First-principles data

* C₁₁H₂₃Cl₂NSi₂Ti in P1̄: r²SCAN+rVV10 n(Si 3p) per atom summed over filled states 1.6, band center ε_3p − E_VBM of occupied Si states -4.01 eV, n(C 2p) per atom summed over filled states 3.3, band center ε_2p − E_VBM of occupied C states -3.82 eV, n(Cl 3p) per atom summed over filled states 5.4, band center ε_3p − E_VBM of occupied Cl states -2.45 eV
* AlNi₂Ho₂ in Immm: r2SCAN worst-axis ρ0λ 26.2 ×10⁻¹⁶ Ω m²
* GaCr2V2Se8 in Imm2: r2SCAN EFG tensor eigenvalue Vzz for Ga 0.26 ×10²¹ V/m², (Vxx − Vyy)/Vzz at the Ga site 0.23, Ga NQCC (absolute value) 1.08 MHz, maximum gallium nuclear quadrupole resonance (NQR) frequency 0.544 MHz, EFG tensor eigenvalue Vzz for Cr 1.20 ×10²¹ V/m², (Vxx − Vyy)/Vzz at the Cr site 0.46
* NiCuF₄ in Cmmm: HSE06 max abs(m) in Ni atomic spheres 1.75 Bohr magnetons, max abs(m) in Cu atomic spheres 0.83 Bohr magnetons
* AlSr₃K₃P₄ in P6₃mc: r²SCAN+rVV10 Al–P nearest-neighbor distance 2.40 Å, Sr–P nearest-neighbor distance 3.10 Å, K–P nearest-neighbor distance 3.13 Å
* Rb2NaIrCl6 in P-3m1: r²SCAN+rVV10 bulk elastic modulus 14 GPa
* GaIn₄ in P4/nbm: r2SCAN ε2^inter(0.5 eV) 143, ε2^inter(0.75 eV) 84, ε2^inter(1 eV) 109, ε2^inter(1.25 eV) 66, ε2^inter(1.5 eV) 34, ε2^inter(2 eV) 22
* PdRhCr₄ in F4̄3m: r2SCAN ε2^inter(3 eV) 20, ε2^inter(5 eV) 11
* PbBa₃F₈ in I4/mmm: r²SCAN shifted to the HSE06 gap threshold energy for direct absorption of 1 per micrometer 7.16 eV, calculated absorption edge offset above Eg 0.25 eV, threshold energy for direct absorption of 10 per micrometer 7.19 eV, α_dir(589 nm) 0.00 per μm, ideal PCE at 0.5 μm absorber thickness (direct transitions only) 0.0 %
* Ga₄Au₃MgBa₂ in P4̄m2: r2SCAN unscreened Drude plasma frequency ħω_p 4.39 eV, minimum principal-axis bare plasma energy ħω_p,min 3.70 eV, lowest-energy plasmon 10.98 eV, plasmonic FOM (−Re ε/Im ε) at 633 nm 0.43, percentage of solar radiation absorbed by an opaque slab 38 %, visible light transmittance of a 10 nm film 32 %
* Sn₂CdBaF₈ in P2/m: r²SCAN+rVV10 conduction-band mass along the layers 0.64 m_0, electron effective mass mn* (density of states) 1.4 m_0, Nc at room temperature 4.4e+19 cm^-3, ΔE to next CB 0.13 eV, hole effective mass 2.7 m_0, in-plane hole effective mass m*h,∥ 1.8 m_0
* Mg(ClO₄)₂·2H₂O in C2/m: r²SCAN+rVV10 energy above the convex hull 47 meV atom⁻¹, atomization energy per atom 3.27 eV per atom, crystallographic density Dx 2.37 g cm⁻³
* SnGa₂Mg in P4/mmm: r2SCAN E_f 0.03 eV per atom
* ScFrS₂ in R3̄m: r²SCAN+rVV10 shifted to the HSE06 gap n∞ 2.36, high-frequency relative permittivity 5.58, real refractive index (589 nm) 2.52, birefringence in the long-wavelength limit 0.078, birefringence at 589 nm 0.102, threshold energy for direct absorption of 1 per micrometer 3.13 eV
* ScIr2Ga in P4/mmm: r2SCAN n(Ga 4p) per atom summed over filled states 2.3, band center ε_4p − EF of occupied Ga states -4.98 eV
* InZnSr in P6̄m2: r2SCAN EFG tensor eigenvalue Vzz for Sr 0.12 ×10²¹ V/m², (Vxx − Vyy)/Vzz at the Sr site 0.00, Sr NQCC (absolute value) 0.898 MHz, maximum strontium nuclear quadrupole resonance (NQR) frequency 0.150 MHz, EFG tensor eigenvalue Vzz for Zn 9.58 ×10²¹ V/m², (Vxx − Vyy)/Vzz at the Zn site 0.00